formula	symmetry	case	experiment	theory	remark	result
scandium aluminum oxide Sc3AlO6	P-3m1	-	-	G0W0+BSE	-	index of refraction n at a wavelength of 589 nm accounting for electron-hole attraction 1.945
monoclinic ZrO2	-	uniaxially strained by -1.2% along [010]	unstrained ZrO2 (monoclinic, P21/c): refractive index 2.13 (at 589 nm)	G0W0+BSE	-	index of refraction n at a wavelength of 589 nm accounting for electron-hole attraction 2.257
Ta2Nb2CN	P3m1	(11-20)-plane biaxial strain: +2%, cell clamped out of plane	-	r2SCAN	without LO-TO splitting	top zone-centre optical mode 620 cm⁻¹
Al2S2Te	I41md	-	-	PET-MAD-S 1.6 (machine-learned potential)	-	compression modulus 32 GPa